First-principles data

At the r²SCAN level, an extra Pd atom in amorphous WN (relaxed from the largest voids, mean over sites) (remark: a learned potential made the glass) shows a QTAIM charge of Pd at the saddle point of the hop with the smallest migration barrier of 0.18 e, a Bader volume of Pd at the transition state of the easiest hop of 15.8 Å³, a Pd magnetic moment at the saddle point of the easiest hop of 0.0 Bohr magnetons and a distance between Pd and the closest neighboring atom at the saddle point of the lowest-barrier jump of 2.06 Å.
According to r2SCAN+rVV10, one Pd adatom on free-standing monolayer h-BN with a Stone-Wales defect (where it lands from below) (remark: the atom heals the defect) has an electrons lost by Pd according to Bader charge analysis of -0.36 e, a Hirshfeld moment on Pd of 0.00 Bohr magnetons, a spin moment of the whole cell (N↑ − N↓) of 0 Bohr magnetons and a minimum Pd–B separation of 2.01 Å.
According to r²SCAN, vacancy-mediated Pd diffusion in RuAl in Pm3̄m, #221 (on Ru's site, paired with a vacancy of Ru) has a palladium Bader net charge in the minimum-energy state of -1.64 e, a μ(Pd) in the lowest-energy state of 0.0 Bohr magnetons, a ground-state relaxation volume of -0.4 Å³, a d_min(Pd-Al) in the lowest-energy configuration of 2.64 Å and a d_min(Pd-Ru) in the lowest-energy configuration of 2.94 Å.
According to r2SCAN+rVV10, one Pd atom on free-standing pristine monolayer 1H-MoS2, at 6% biaxial tension (where it lands) has an electrons lost by Pd according to Bader charge analysis of 0.23 e, a Hirshfeld moment on Pd of 0.00 Bohr magnetons, a spin moment of the whole cell (N↑ − N↓) of 0 Bohr magnetons, a minimum Pd–S separation of 2.35 Å and a minimum Pd–Mo separation of 2.68 Å.